DFT results

Within LAK on r2SCAN geometries, an O atom (bonded to 1 In and 2 Ga at 1.90 to 2.08 Å) in amorphous indium gallium zinc oxide with an atomic ratio of In:Ga:Zn = 1:4:1 (defect-free, quenched sample 5) (remark: such values missed their lab check; a learned potential made the glass) is found to have a ¹⁷O quadrupolar coupling constant C_Q of 5.08 MHz.

Within HSE06 on r2SCAN geometries, an O atom (bonded to 3 Ga; 3.20 Å from the defect) at an O vacancy with one H 3.0 Å away (charge -1; as H on metal; the missing O was bonded to 3 Ga; the metals nearest to the vacant site are Ga at 1.4 Å, Ga at 1.7 Å, Ga at 2.2 Å, Ga at 3.5 Å and Ga at 3.5 Å) in amorphous ternary oxide containing indium and gallium in a mole ratio of 1 to 5 (remark: such values missed their lab check; a learned potential made the glass; metals trap two of the electrons, and in HSE06 such forms are almost never as stable as charge +1; includes a lasting rearrangement of the glass) is found to have a ¹⁷O quadrupolar coupling constant C_Q of 4.56 MHz.

Within DFT (r2SCAN), an O atom (bonded to 2 Ga and 1 Zn; 2.62 Å from the defect) at interstitial H (charge -1; as H on metal; nearest metals Zn at 1.6 Å, Zn at 1.7 Å, Zn at 2.8 Å, Zn at 2.8 Å and Ga at 2.9 Å) in amorphous In-Ga-Zn oxide (In:Ga:Zn = 1:3:6) (remark: such values missed their lab check; a learned potential made the glass; usually not the lowest form at this charge; includes a lasting rearrangement of the glass) is found to have a ¹⁷O quadrupolar coupling constant C_Q of 5.91 MHz and an EFG tensor asymmetry of 0.39.

Within LAK on r2SCAN geometries, an O atom (bonded to 2 Ga and 1 Zn; 2.69 Å from the defect) at an O vacancy holding one H (charge -1; as H on metal; the missing O was bonded to 2 In and 1 Ga; nearest metals In at 1.6 Å, Ga at 2.4 Å, In at 2.4 Å, Ga at 2.8 Å and Zn at 3.1 Å) in amorphous indium gallium zinc oxide with an atomic ratio of In:Ga:Zn = 2:3:1 (remark: such values missed their lab check; a learned potential made the glass; metals trap two of the electrons, and in HSE06 such forms are almost never as stable as charge +1) is found to have a ¹⁷O quadrupolar coupling constant C_Q of 5.24 MHz.

An O atom (bonded to 1 Ga and 3 Zn; 3.95 Å from the defect) at an O vacancy holding one H (charge +1; as H on metal; the missing O was bonded to 2 Ga and 1 Zn; nearest metals Ga at 1.8 Å, Zn at 2.0 Å, Ga at 2.8 Å, Zn at 3.3 Å and Ga at 3.5 Å) in amorphous indium gallium zinc oxide with an atomic ratio of In:Ga:Zn = 1:3:2 was studied in HSE06 on r2SCAN geometries (remark: such values missed their lab check; a learned potential made the glass; includes a lasting rearrangement of the glass), where its ¹⁷O quadrupolar coupling constant C_Q equals -1.91 MHz.

An O atom (bonded to 1 In and 2 Ga; 3.91 Å from the defect) at interstitial H (charge +1; as a hydroxyl; nearest metals Ga at 2.4 Å, Zn at 2.4 Å, Zn at 2.6 Å, In at 2.6 Å and In at 2.7 Å) in amorphous indium gallium zinc oxide with an atomic ratio of In:Ga:Zn = 3:2:1 was studied in LAK on r2SCAN geometries (remark: such values missed their lab check; a learned potential made the glass), where its ¹⁷O quadrupolar coupling constant C_Q equals 4.15 MHz.

Within LAK on r2SCAN geometries, an O atom (bonded to 3 Ga; 2.89 Å from the defect) at an O vacancy holding two H (charge 0; as two H on metals; the missing O was bonded to 3 Ga; nearest metals Ga at 1.6 Å, Ga at 2.0 Å, Ga at 2.1 Å, Ga at 3.0 Å and Ga at 3.6 Å) in amorphous Ga₂O₃ (a-Ga₂O₃) (remark: such values missed their lab check; a learned potential made the glass) is found to have a ¹⁷O quadrupolar coupling constant C_Q of 4.38 MHz.

An O atom (bonded to 3 In at 2.09 to 2.16 Å) in amorphous In-Ga oxide (In:Ga = 1:1) (defect-free, quenched sample 5) was studied in LAK on r2SCAN geometries (remark: such values missed their lab check; a learned potential made the glass), where its ¹⁷O quadrupolar coupling constant C_Q equals 4.29 MHz.

Within HSE06 on r2SCAN geometries, an O atom (bonded to 2 In and 2 Ga; to 2 In and 1 Ga without the defect; 2.70 Å from the defect) at interstitial H (charge -1; as a hydroxyl; nearest metals Ga at 2.4 Å, Ga at 2.6 Å, In at 2.7 Å, Ga at 2.9 Å and In at 2.9 Å) in amorphous ternary oxide containing indium and gallium in a mole ratio of 1 to 2 (remark: such values missed their lab check; a learned potential made the glass; metals trap two of the electrons, and in HSE06 such forms are almost never as stable as charge +1; includes a lasting rearrangement of the glass) is found to have a ¹⁷O quadrupolar coupling constant C_Q of -4.34 MHz.

An O atom (bonded to 1 In and 3 Zn; 2.86 Å from the defect) at an O vacancy (charge +2; the missing O was bonded to 1 In, 1 Ga and 2 Zn; nearest metals Zn at 2.1 Å, Zn at 2.3 Å, In at 2.4 Å, Ga at 2.4 Å and Zn at 3.3 Å) in amorphous indium gallium zinc oxide with an atomic ratio of In:Ga:Zn = 2:1:3 was studied in LAK on r2SCAN geometries (remark: such values missed their lab check; a learned potential made the glass), where its ¹⁷O quadrupolar coupling constant C_Q equals 2.22 MHz.

Within DFT (r2SCAN), an O atom (bonded to 3 In and 1 Ga; 2.78 Å from the defect) at an O vacancy with one H 4.0 Å away (charge -1; as H on metal; the missing O was bonded to 2 In and 2 Zn; the metals nearest to the vacant site are Ga at 1.6 Å, In at 1.6 Å, Zn at 2.1 Å, Ga at 3.2 Å and Zn at 3.4 Å) in amorphous In-Ga-Zn oxide (In:Ga:Zn = 3:1:1) (remark: such values missed their lab check; a learned potential made the glass; it may ionize in a larger cell; metals trap two of the electrons, and in HSE06 such forms are almost never as stable as charge +1; the sign means little, as η is near 1) is found to have a ¹⁷O quadrupolar coupling constant C_Q of 1.19 MHz and an EFG tensor asymmetry of 0.98.

An O atom (bonded to 2 Ga and 1 Zn; 3.59 Å from the defect) at an O vacancy (charge 0; the missing O was bonded to 2 Ga and 2 Zn; nearest metals Ga at 1.5 Å, Zn at 1.5 Å, Ga at 1.9 Å, Zn at 2.9 Å and Ga at 3.5 Å) in amorphous ternary oxide containing gallium and zinc in a mole ratio of 1 to 2 was studied in LAK on r2SCAN geometries (remark: such values missed their lab check; a learned potential made the glass), where its ¹⁷O quadrupolar coupling constant C_Q equals -3.62 MHz.